Computed values

hydroxylated monoclinic HfO2(-111) slab carrying 2.3 bridging and 2.3 terminal OH groups per square nanometer, band of the bend of OH bonded to two Hf (the 2nd highest in wavenumber of 3 such; one mode per cell) at the reacting site after the step O-H* + HfCl4 → O-HfCl3* + HCl, supercell cross-section 1.3 nm²
functional: DFT-PBEsol
remark: not checked against measurements; the product may have lower forms
IR intensity per cell with the field normal to the surface: 12 km/mol

rhombohedral MoS2, bromine at the sulfur position (Br_S), at the 3a Wyckoff position with 3 Mo nearest neighbours, average distance 2.40 Å
functional: DD-RSH-CAM
remark: this method missed its lab check
highest stable charge state: 1 e

a free-standing (110) film of 6 cation layers cut from tetragonal (P42/nmc) Hf0.5Zr0.5O2, indexed on a 3.6 × 3.6 × 5.2 Å cell, Hf and Zr in alternate planes, with 3 H2O taken up on each face per 26 Å² cell
functional: LDA on r²SCAN+rVV10 geometries
remark: the same calculation in r2SCAN+rVV10 missed its lab check; the bare film is only metastable
total-energy change on adsorption per H2O added to the pristine slab (negative if stabilizing): -1.823 eV

reaction AlH2(acac)* → AlH2* + acac* on Al/Cu-terminated θ-CuAl2(101), acac: acetylacetonate
functional: harmonic transition-state theory on optB88-vdW//rev-vdW-DF2
remark: the same calculation in rev-vdW-DF2 missed its lab check on barriers; DFT didn't follow the whole path
200 °C forward rate constant, log10(k/s⁻¹): 3.2
300 °C forward rate constant, log10(k/s⁻¹): 5.1
400 °C forward rate constant, log10(k/s⁻¹): 6.5
common logarithm of the rate constant of the back reaction in s⁻¹ per site, at 300 °C and unit coverages: 8.6
log10 of the reactive sticking coefficient at 300 °C: -0.6